{"compound": "amorphous Ga-Zn oxide (Ga:Zn = 2:1)", "system": "Ga atom (bonded to 4 O at 1.80 to 1.89 Å), defect-free, quenched sample 6", "method": "HSE06 on r2SCAN geometries", "remark": "such values missed their lab check; a learned potential made the glass", "⁷¹Ga quadrupole coupling C_Q (eQV_zz/h) [MHz]": 22.9}
{"compound": "periclase (magnesium oxide)", "system": "interstitial H atom next to Ga incorporated on the Mg sublattice, charge -1, spin 1/2, about C3v symmetry, nucleus: Ga with 1 H at 1.61 Å, part of the defect and with the most spin", "method": "r2SCAN on HSE06 geometries", "remark": "this charge is never the stable one", "C_Q(⁶⁹Ga) [MHz]": -50.0, "Voronoi atomic spin population ρ [electrons]": 0.407}
{"compound": "ordered Hf₀.₅Zr₀.₅O₂", "space_group": "Pc", "system": "Ta incorporated on the Hf sublattice next to La incorporated on the Hf sublattice, alloy with ordered site occupancies, energetically preferred defect structure taken separately for each charge", "method": "HSE06", "remark": "the spin is unsure; its two charges lie on unlike sites or axes; not checked against measurements", "(−/2−) double acceptor level above the valence band [eV]": 5.18, "pressure dependence of the (-1/-2) level above E_V, d(E_T − E_V)/dP [meV/GPa]": 5, "∂(E_CBM − ε(-1/-2))/∂P [meV/GPa]": 6}
{"compound": "the reaction H2O2* → OOH* + H* on Mo(110) precovered with 2.7 CH2CHCH2 per nm²", "system": "1.12 nm² cell", "method": "RPBE//rev-vdW-DF2", "remark": "only an estimate, as no saddle converged; a reactant or product has no intact minimum", "E_TS relative to the gas-phase reactant [eV]": 0.24}
{"compound": "OH/NH-terminated β-Si₃N₄(0001) with 6.0 OH nm⁻² and 6.0 NH nm⁻²", "system": "C atom (in C12H33HfN4; bonded to 3 H and C; one of 4 alike) of reacted Hf(NEtMe)4 (turned into C12H33HfN4 (with H from the slab, on O)), areal coverage of 0.67 per square nanometer", "method": "PBEsol ΔSCF on r2SCAN+rVV10 geometries", "remark": "not checked against measurements; the surface is metastable, as it has a lower form; other products may be lower", "C 1s core-level shift vs. C bound to 3 H and another C in gas-phase TEMAH [eV]": 0.31}
{"compound": "Pca2_1 HfO₂ (100) slab in vacuum (6 cation layers)", "system": "c is the polar axis, O adatoms bound as peroxide, 1 per 25 Å² on each surface", "method": "HSE06 on r2SCAN+rVV10 geometries", "remark": "not checked against measurements; the bare film is only metastable", "adsorption energy per O atom as peroxide, relative to the bare film and O₂ (negative if favorable) [eV]": 0.277, "ionisation potential shift relative to the clean slab (measured from the bulk valence band maximum, averaged over the two faces) [eV]": -0.20}
{"compound": "H-covered Ru(0001) (θ = 1 ML, fcc sites)", "system": "Si atom (in a molecule with no bond to the surface; bonded to N and 3 C) of intact adsorbed SiMe3(NMe2), areal coverage of 0.99 per square nanometer", "method": "PBEsol ΔSCF on r2SCAN+rVV10 geometries", "remark": "its lab check passed, but had no case like this; the hole is probably overscreened in this small cell", "binding energy of the Si 2p3/2 photoemission line (zero at the Fermi level, calibrated using one measured line) [eV]": 100.16}
{"compound": "Si(100)-(2×1) with the dangling bond of every dimer atom saturated by one F", "system": "surface Si atom (bonded to 3 Si, and to I of the adsorbate; 1.5 Å below the adsorbate-free surface's top heavy atom) beside reacted SiH2I2 (split into FH2ISi (with F from the slab, with no bond to the surface) and I (on Si)), areal coverage of 0.85 per square nanometer", "method": "PBEsol ΔSCF on r2SCAN+rVV10 geometries", "remark": "its lab check passed, but had no case like this; other products may be lower", "E_B(Si 2p3/2) (adsorbate-free surface E_vac = 0, calibrated to one experimental line) [eV]": 106.21, "XPS chemical shift of Si 2p3/2 from the substrate component [eV]": 0.58}